Simulation summary

Q: What does revPBE give for Pt3PdGeSi3 [Pm] (+3% biaxial strain in the (010) plane)?
A: The theoretical band gap is 0.0 eV.

Task: estimate the RPBE result for AuNbZrLi [Pmm2].
Answer: theoretical band gap 0.0 eV

Task: estimate the r2SCAN result for Cd2SeTe [R3m] (+3% biaxial strain in the (0001) plane, other dimensions held).
Answer: theoretical band gap 0.5 eV

Q: What does HSE06@PBE give for Pb2AsTaO6 [Amm2] (same cell size and shape as Pb2SbTaO6)?
A: The theoretical band gap is 1.9 eV.